DFT results

neodymium-doped tetragonal Hf0.5Zr0.5O2 (space group P42/nmc) with Nd on 12.5% of its cation sites and compensating vacancies on 3.12% of its O sites, stress-free, one quasi-random Hf14Zr14Nd4O62 cell by DFT-r2SCAN (remark: not checked against measurements) => smallest of the three pseudocubic lattice parameters 5.145 Å, intermediate-length cell edge in the pseudocubic setting 5.148 Å, longest pseudocubic lattice constant 5.196 Å
tetragonal (P42/nmc) HfO2 with Pr on 12.5% of the cation sites and compensating vacancies on 3.12% of the O sites, stress-free, one quasi-random Hf28Pr4O62 cell by r2SCAN+rVV10 (remark: not checked against measurements; the tetragonal cell is distorted, and is tetragonal only on average) => smallest of the three pseudocubic lattice parameters 5.114 Å, intermediate-length cell edge in the pseudocubic setting 5.123 Å, longest pseudocubic lattice constant 5.181 Å
yttrium-doped tetragonal Hf0.5Zr0.5O2 (space group P42/nmc) with Y on 6.25% of its cation sites and compensating vacancies on 1.56% of its O sites, clamped to the polar phase's (111) plane at +1% biaxial strain, in its own lowest orientation, one quasi-random Hf15Zr15Y2O63 cell by DFT-r2SCAN (remark: not checked against measurements; the tetragonal cell is distorted, and is tetragonal only on average) => smallest of the three pseudocubic lattice parameters 5.103 Å, intermediate-length cell edge in the pseudocubic setting 5.119 Å, longest pseudocubic lattice constant 5.221 Å
(La, Nb) co-doped monoclinic ZrO2 (P21/c) with 6.25% La and 6.25% Nb on the cation sites, clamped to the polar phase's (001) plane at +2% biaxial strain, in its own lowest orientation, one quasi-random Zr28La2Nb2O64 cell by DFT-r2SCAN (remark: not checked against measurements) => smallest of the three pseudocubic lattice parameters 5.191 Å, intermediate-length cell edge in the pseudocubic setting 5.211 Å, longest pseudocubic lattice constant 5.418 Å
zinc-doped tetragonal ZrO2 (space group P42/nmc) with Zn on 3.12% of its cation sites and compensating vacancies on 1.56% of its O sites, clamped to the polar phase's (001) plane at 0% biaxial strain, in its own lowest orientation, one quasi-random Zr31ZnO63 cell by DFT (LDA) (remark: not checked against measurements) => smallest of the three pseudocubic lattice parameters 5.014 Å, intermediate-length cell edge in the pseudocubic setting 5.023 Å, longest pseudocubic lattice constant 5.206 Å
m-phase Hf0.5Zr0.5O2 (P21/c) with a titanium content of 6.25% of all cations, clamped to the polar phase's (111) plane at -2% biaxial strain, in its own lowest orientation, one quasi-random Hf15Zr15Ti2O64 cell by r2SCAN+rVV10 (remark: not checked against measurements; the monoclinic phase is strongly distorted) => smallest of the three pseudocubic lattice parameters 5.027 Å, intermediate-length cell edge in the pseudocubic setting 5.139 Å, longest pseudocubic lattice constant 5.343 Å
monoclinic (P21/c) HfO2 with La on 12.5% of the cation sites, Ge on 6.25% of the cation sites and compensating vacancies on 3.12% of the O sites, stress-free, one quasi-random Hf26La4Ge2O62 cell by DFT-r2SCAN (remark: not checked against measurements; the monoclinic phase is strongly distorted) => smallest of the three pseudocubic lattice parameters 5.167 Å, intermediate-length cell edge in the pseudocubic setting 5.176 Å, longest pseudocubic lattice constant 5.380 Å
antipolar orthorhombic Pbca Hf0.5Zr0.5O2 with a silicon cation fraction of 6.25%, stress-free, one quasi-random Hf15Zr15Si2O64 cell by DFT-r2SCAN (remark: not checked against measurements) => smallest of the three pseudocubic lattice parameters 5.009 Å, intermediate-length cell edge in the pseudocubic setting 5.078 Å, longest pseudocubic lattice constant 5.207 Å
Ge-substituted Hf0.5Zr0.5O2 with the tetragonal P42/nmc structure and an Ge cation fraction of 6.25%, clamped to the polar phase's (001) plane at -2% biaxial strain, in its own lowest orientation, one quasi-random Hf15Zr15Ge2O64 cell by DFT-PBEsol (remark: not checked against measurements) => smallest of the three pseudocubic lattice parameters 4.914 Å, intermediate-length cell edge in the pseudocubic setting 5.099 Å, longest pseudocubic lattice constant 5.162 Å
monoclinic (P21/c) HfO2 with Fe on 6.25% of the cation sites and compensating vacancies on 1.56% of the O sites, stress-free, one quasi-random Hf30Fe2O63 cell by DFT (LDA) (remark: not checked against measurements) => smallest of the three pseudocubic lattice parameters 5.049 Å, intermediate-length cell edge in the pseudocubic setting 5.118 Å, longest pseudocubic lattice constant 5.217 Å
Hf0.5Zr0.5O2 with the monoclinic P21/c structure, Sr acceptors on 3.12% of the cation sublattice, O-site vacancies (1.56%) providing charge compensation, clamped to the polar phase's (001) plane at +3% biaxial strain, in its own lowest orientation, one quasi-random Zr16Hf15SrO63 cell by DFT-r2SCAN (remark: not checked against measurements) => smallest of the three pseudocubic lattice parameters 5.124 Å, intermediate-length cell edge in the pseudocubic setting 5.209 Å, longest pseudocubic lattice constant 5.436 Å
tetragonal (P42/nmc) HfO2 with Ti on 6.25% of the cation sites, clamped to the polar phase's (111) plane at 0% biaxial strain, in its own lowest orientation, one quasi-random Hf30Ti2O64 cell by DFT (LDA) (remark: not checked against measurements) => smallest of the three pseudocubic lattice parameters 5.001 Å, intermediate-length cell edge in the pseudocubic setting 5.015 Å, longest pseudocubic lattice constant 5.127 Å
tetragonal polymorph of ZrO2 (P42/nmc) with 6.25% of its cation sites taken by La and 6.25% by V, stress-free, one quasi-random Zr28La2V2O64 cell by DFT-HSE06 (remark: not checked against measurements; the tetragonal cell is distorted, and is tetragonal only on average) => smallest of the three pseudocubic lattice parameters 5.110 Å, intermediate-length cell edge in the pseudocubic setting 5.140 Å, longest pseudocubic lattice constant 5.229 Å
tetragonal (P42/nmc) Hf0.75Zr0.25O2 with Sc on 6.25% of the cation sites and compensating vacancies on 1.56% of the O sites, stress-free, one quasi-random Hf23Zr7Sc2O63 cell by DFT (LDA) (remark: not checked against measurements) => smallest of the three pseudocubic lattice parameters 5.008 Å, intermediate-length cell edge in the pseudocubic setting 5.008 Å, longest pseudocubic lattice constant 5.080 Å
HfO2 with the monoclinic P21/c structure, Yb acceptors on 6.25% of the cation sublattice, O-site vacancies (1.56%) providing charge compensation, stress-free, one quasi-random Hf30Yb2O63 cell by r2SCAN+rVV10 (remark: not checked against measurements) => smallest of the three pseudocubic lattice parameters 5.109 Å, intermediate-length cell edge in the pseudocubic setting 5.194 Å, longest pseudocubic lattice constant 5.273 Å
barium-doped tetragonal Hf0.5Zr0.5O2 (space group P42/nmc) with Ba on 3.12% of its cation sites and compensating vacancies on 1.56% of its O sites, clamped to the polar phase's (111) plane at -3% biaxial strain, in its own lowest orientation, one quasi-random Zr16Hf15BaO63 cell by DFT-r2SCAN (remark: not checked against measurements; the tetragonal cell is distorted, and is tetragonal only on average) => smallest of the three pseudocubic lattice parameters 5.159 Å, intermediate-length cell edge in the pseudocubic setting 5.170 Å, longest pseudocubic lattice constant 5.285 Å
tetragonal polymorph of Hf0.5Zr0.5O2 (P42/nmc), stress-free, one quasi-random Hf16Zr16O64 cell by DFT-r2SCAN => smallest of the three pseudocubic lattice parameters 5.075 Å, intermediate-length cell edge in the pseudocubic setting 5.075 Å, longest pseudocubic lattice constant 5.213 Å
ZrO2 with the monoclinic P21/c structure, Pb acceptors on 9.38% of the cation sublattice, O-site vacancies (4.69%) providing charge compensation, stress-free, one quasi-random Zr29Pb3O61 cell by DFT-r2SCAN (remark: not checked against measurements) => smallest of the three pseudocubic lattice parameters 5.117 Å, intermediate-length cell edge in the pseudocubic setting 5.281 Å, longest pseudocubic lattice constant 5.338 Å
gadolinium-doped tetragonal ZrO2 (space group P42/nmc) with Gd on 6.25% of its cation sites and compensating vacancies on 1.56% of its O sites, clamped to the polar phase's (001) plane at +2% biaxial strain, in its own lowest orientation, one quasi-random Zr30Gd2O63 cell by DFT-PBEsol (remark: not checked against measurements; the tetragonal cell is distorted, and is tetragonal only on average) => smallest of the three pseudocubic lattice parameters 5.097 Å, intermediate-length cell edge in the pseudocubic setting 5.178 Å, longest pseudocubic lattice constant 5.368 Å
Hf0.5Zr0.5O2 with the monoclinic P21/c structure, Sc acceptors on 6.25% of the cation sublattice, O-site vacancies (1.56%) providing charge compensation, clamped to the polar phase's (001) plane at +3% biaxial strain, in its own lowest orientation, one quasi-random Hf15Zr15Sc2O63 cell by DFT-PBEsol (remark: not checked against measurements) => smallest of the three pseudocubic lattice parameters 5.091 Å, intermediate-length cell edge in the pseudocubic setting 5.185 Å, longest pseudocubic lattice constant 5.390 Å
antipolar orthorhombic Pbca Hf0.5Zr0.5O2 with a tin cation fraction of 12.5%, stress-free, one quasi-random Hf14Zr14Sn4O64 cell by DFT-r2SCAN (remark: not checked against measurements) => smallest of the three pseudocubic lattice parameters 5.024 Å, intermediate-length cell edge in the pseudocubic setting 5.078 Å, longest pseudocubic lattice constant 5.242 Å
monoclinic (P21/c) Hf0.5Zr0.5O2 with Al on 6.25% of the cation sites and compensating vacancies on 1.56% of the O sites, clamped to the polar phase's (111) plane at +1% biaxial strain, in its own lowest orientation, one quasi-random Hf15Zr15Al2O63 cell by r2SCAN+rVV10 (remark: not checked against measurements; the monoclinic phase is strongly distorted) => smallest of the three pseudocubic lattice parameters 5.050 Å, intermediate-length cell edge in the pseudocubic setting 5.172 Å, longest pseudocubic lattice constant 5.362 Å
Dy-substituted Pbca ZrO2 (antipolar orthorhombic), Dy/(all cations) = 18.8%, compensating O vacancy site fraction = 4.69%, stress-free, one quasi-random Zr26Dy6O61 cell by DFT-r2SCAN (remark: not checked against measurements; the antipolar phase is strongly distorted; a more distorted form of the stress-free antipolar phase is lower) => smallest of the three pseudocubic lattice parameters 5.115 Å, intermediate-length cell edge in the pseudocubic setting 5.177 Å, longest pseudocubic lattice constant 5.274 Å
tetragonal (P42/nmc) HfO2, clamped to the polar phase's (011) plane at 0% biaxial strain, in its own lowest orientation by DFT-PBEsol (remark: not checked against measurements) => smallest of the three pseudocubic lattice parameters 5.036 Å, intermediate-length cell edge in the pseudocubic setting 5.036 Å, longest pseudocubic lattice constant 5.228 Å
monoclinic (P21/c) HfO2 with Y on 6.25% of the cation sites, compensating vacancies on 1.56% of the O sites and uncompensated vacancies on 3.12% of the O sites, stress-free, one quasi-random Hf30Y2O61 cell by DFT-PBEsol (remark: not checked against measurements) => smallest of the three pseudocubic lattice parameters 5.116 Å, intermediate-length cell edge in the pseudocubic setting 5.187 Å, longest pseudocubic lattice constant 5.273 Å
monoclinic (P21/c) ZrO2 with Y on 3.12% of the cation sites and F on 1.56% of the anion sites, stress-free, one quasi-random Zr31YO63F cell by DFT-r2SCAN (remark: not checked against measurements) => smallest of the three pseudocubic lattice parameters 5.168 Å, intermediate-length cell edge in the pseudocubic setting 5.226 Å, longest pseudocubic lattice constant 5.345 Å
tetragonal polymorph of Hf0.5Zr0.5O2 (P42/nmc) with 12.5% of its cation sites taken by Al and 12.5% by Ta, stress-free, one quasi-random Hf12Zr12Al4Ta4O64 cell by DFT-PBEsol (remark: not checked against measurements; the tetragonal cell is distorted, and is tetragonal only on average) => smallest of the three pseudocubic lattice parameters 5.012 Å, intermediate-length cell edge in the pseudocubic setting 5.045 Å, longest pseudocubic lattice constant 5.218 Å
non-polar orthorhombic (Pbcn) HfO2 with Al on 6.25% of the cation sites and compensating vacancies on 1.56% of the O sites, clamped to the polar phase's (111) plane at +1% biaxial strain, in its own lowest orientation, one quasi-random Hf30Al2O63 cell by DFT-PBEsol (remark: not checked against measurements) => smallest of the three pseudocubic lattice parameters 4.970 Å, intermediate-length cell edge in the pseudocubic setting 5.130 Å, longest pseudocubic lattice constant 5.486 Å
monoclinic (P21/c) ZrO2 with Sc on 6.25% of the cation sites and F on 3.12% of the anion sites, stress-free, one quasi-random Zr30Sc2O62F2 cell by DFT-PBEsol (remark: not checked against measurements) => smallest of the three pseudocubic lattice parameters 5.132 Å, intermediate-length cell edge in the pseudocubic setting 5.200 Å, longest pseudocubic lattice constant 5.300 Å
tetragonal (P42/nmc) Hf0.5Zr0.5O2 with Be on 6.25% of the cation sites and compensating vacancies on 3.12% of the O sites, stress-free, one quasi-random Hf15Zr15Be2O62 cell by DFT-HSE06 (remark: not checked against measurements; the tetragonal cell is distorted, and is tetragonal only on average) => smallest of the three pseudocubic lattice parameters 5.074 Å, intermediate-length cell edge in the pseudocubic setting 5.080 Å, longest pseudocubic lattice constant 5.195 Å
Hf0.5Zr0.5O2 with the monoclinic P21/c structure, B acceptors on 6.25% of the cation sublattice, O-site vacancies (1.56%) providing charge compensation, stress-free, one quasi-random Hf15Zr15B2O63 cell by r2SCAN+rVV10 (remark: not checked against measurements) => smallest of the three pseudocubic lattice parameters 5.117 Å, intermediate-length cell edge in the pseudocubic setting 5.163 Å, longest pseudocubic lattice constant 5.313 Å
Gd,Sc-codoped t-HfO2 (P42/nmc) with 6.25% Gd and 6.25% Sc on the cation sublattice and 3.12% of O sites vacant for charge compensation, stress-free, one quasi-random Hf28Gd2Sc2O62 cell by DFT-HSE06 (remark: not checked against measurements; the tetragonal cell is distorted, and is tetragonal only on average) => smallest of the three pseudocubic lattice parameters 5.107 Å, intermediate-length cell edge in the pseudocubic setting 5.110 Å, longest pseudocubic lattice constant 5.143 Å